DFT results

| crystal | symmetry | case | functional | result |
|---|---|---|---|---|
| WC-type NbN | - | neutral oxygen interstitial, -0.5% biaxial strain in the (0001) plane, 36-atom supercell | r2SCAN meta-GGA | density of states within about 0.4 eV of the Fermi energy 0.077 states/eV per atom |
| Ge<sub>15</sub>P | Fmm2, no. 42 | middle one of the dopant pairs | AM05 | density of states within about 0.4 eV of the Fermi energy 0.206 states/eV per atom |
| TiWAl<sub>4</sub> | Amm2, no. 38 | - | DFT (PBEsol) | density of states within about 0.4 eV of the Fermi energy 0.580 states/eV per atom |
| Ti<sub>2</sub>FeCo<sub>2</sub>Ga | Cmcm, no. 63 | - | DFT (PBE) | density of states within about 0.4 eV of the Fermi energy 1.142 states/eV per atom; degree of spin polarisation around E<sub>F</sub> -20.59 %; maximum local spin moment 1.825 μ_B; excess enthalpy over a mechanical mixture of P63/mmc Ti<sub>2</sub>Fe<sub>3</sub>Ga and P63/mmc Ti<sub>2</sub>Co<sub>3</sub>Ga 13.88 meV/atom |
| NiS | P-3m1, no. 164 | - | r2SCAN meta-GGA | density of states within about 0.4 eV of the Fermi energy 0.712 states/eV per atom |
| CsAg4Se3 | P4/mmm | Cl substituting for Se (4-fold site), 1 in 12 | DFT-LDA | density of states within about 0.4 eV of the Fermi energy 0.309 states/eV per atom |
| Co | Fm-3m | neutral Co vacancy, 27-atom cell | DFT (PBEsol) | density of states within about 0.4 eV of the Fermi energy 1.088 states/eV per atom; degree of spin polarisation around E<sub>F</sub> -69.46 %; total spin moment per cell 43.41 μ_B; maximum local spin moment 1.776 μ_B |
| umangite (Cu<sub>3</sub>Se<sub>2</sub>) | - | chlorine incorporated on the selenium sublattice, 25% Cl doping | DFT (PBEsol) | density of states within about 0.4 eV of the Fermi energy 0.476 states/eV per atom |
| SrAl<sub>4</sub> | I4/mmm, no. 139 | neutral nitrogen interstitial, 25-atom simulation cell | DFT (PBEsol) | density of states within about 0.4 eV of the Fermi energy 0.266 states/eV per atom |
| Ti<sub>2</sub>NbTa<sub>2</sub>C<sub>5</sub> | C2/m, no. 12 | - | DFT (PBE) | density of states within about 0.4 eV of the Fermi energy 0.319 states/eV per atom |
| V<sub>2</sub>AlC MAX phase | - | tin incorporated on the aluminum sublattice, sublattice concentration 1/8 | rSCAN | density of states within about 0.4 eV of the Fermi energy 0.567 states/eV per atom |
| CoNiSi4 | R-3m | neutral Co-on-Ni antisite, 48-atom cell | DFT (PBEsol) | density of states within about 0.4 eV of the Fermi energy 0.221 states/eV per atom |